Simulation summary

We ran DFT-PBEsol on a (001) slab of Rb2VSe5 (No. 5) (film 14.8 angstroms in thickness) (remark: not the ground state) and found that its surface energy γ is 0.2 J/m^2.

When a (10-10) slab of Mg6Rh2Pd (No. 164) (film 7.8 angstroms in thickness) is calculated with DFT (LDA) (remark: doubtful: it includes the strain energy of another functional's geometry), the surface energy γ is 1.5 J/m^2.

When a (110) slab of RuB (No. 109) (film 7.0 angstroms in thickness) is calculated with PET-MAD-S 1.6 (machine-learned potential), the surface energy γ is 3.1 J/m^2.

We ran DFT-r2SCAN on a (100) slab of U2Pt2In (No. 127) (film 3.8 angstroms in thickness) (remark: not the ground state; doubtful: it includes the strain energy of another functional's geometry) and found that its surface energy γ is 1.6 J/m^2.

When a (001) slab of V2Ru2Ga (No. 63) (film 8.3 angstroms in thickness) is calculated with optB86b-vdW (remark: doubtful: it includes the strain energy of another functional's geometry), the surface energy γ is 2.6 J/m^2.

We ran r2SCAN+D3(BJ) on a (100) slab of AlBP2 (No. 31) (film 8.6 angstroms in thickness) and found that its surface energy γ is 0.8 J/m^2.

When a (010) slab of RbCaBrI2 (No. 11) (film 4.6 angstroms in thickness) is calculated with MACE-MPA-0 (machine-learned potential), the surface energy γ is 0.1 J/m^2.

When a (10-10) slab of Y2CuAl3 (No. 194) (film 14.3 angstroms in thickness) is calculated with DFT-HSE06 (remark: doubtful: it includes the strain energy of another functional's geometry), the surface energy γ is 1.3 J/m^2.

We ran DFT-PBEsol on the (110) surface of MnP-type PdGe (Pnma) (4.5 Å film) and found that its surface energy γ is 1.3 J/m^2.

We ran DFT-PBEsol on a (100) slab of La2Ag2O5 (No. 12) (film 12.3 angstroms in thickness) and found that its surface energy γ is 0.6 J/m^2.

When a (001) slab of oP10-FeB4 (film 7.5 angstroms in thickness) is calculated with DFT-r2SCAN (remark: doubtful: it includes the strain energy of another functional's geometry), the surface energy γ is 2.6 J/m^2.

We ran DFT-r2SCAN on a (11-20) slab of SrCuSb (No. 194) (film 6.7 angstroms in thickness) and found that its surface energy γ is 0.9 J/m^2.

We ran DFT-PBEsol on the (010) surface of Co2PtNi4 (Imm2) (7.0 Å film) and found that its surface energy γ is 2.6 J/m^2.

When the (110) surface of Sc4PtIn3 (P4/mmm) (11.4 Å film) is calculated with DFT-PBEsol, the surface energy γ is 1.1 J/m^2.

When a (11-20) slab of Cd3HgS2Te2 (No. 156) (film 8.7 angstroms in thickness) is calculated with DFT-PBEsol, the surface energy γ is 0.2 J/m^2.

We ran SG4 on a (100) slab of Y4SiGeS2 (No. 119) (film 8.5 angstroms in thickness) (remark: doubtful: it includes the strain energy of another functional's geometry) and found that its surface energy γ is 0.9 J/m^2.

We ran MACE-MPA-0 (machine-learned potential) on a (100) slab of Ti2ZnSn (No. 139) (film 4.0 angstroms in thickness) and found that its surface energy γ is 1.3 J/m^2.

We ran DFT (LDA) on a (100) slab of Ni2Ge3O8 (No. 12) (film 9.4 angstroms in thickness) (remark: doubtful: it includes the strain energy of another functional's geometry) and found that its surface energy γ is 0.6 J/m^2.

When a (100) slab of Mg3Rh2Zn4 (No. 12) (film 16.6 angstroms in thickness) is calculated with HSE12s (remark: doubtful: it includes the strain energy of another functional's geometry), the surface energy γ is 1.4 J/m^2.

We ran r2SCAN+SOC on a (100) slab of BaGa2Si2 (No. 63) (film 8.5 angstroms in thickness) and found that its surface energy γ is 0.8 J/m^2.

When a (110) slab of GaSn2Bi (No. 122) (film 6.8 angstroms in thickness) is calculated with WC (remark: doubtful: it includes the strain energy of another functional's geometry), the surface energy γ is 0.5 J/m^2.

We ran DFT-HSE06 on the (001) surface of Hf3Se4 (C2/m) (11.8 Å film) (remark: doubtful: it includes the strain energy of another functional's geometry) and found that its surface energy γ is 1.3 J/m^2.

When a (100) slab of BaRuZnP (No. 129) (film 4.0 angstroms in thickness) is calculated with DFT-PBEsol, the surface energy γ is 1.1 J/m^2.

When the (110) surface of Mg3HfAu4 (P4/mmm) (11.4 Å film) is calculated with DFT-r2SCAN, the surface energy γ is 1.1 J/m^2.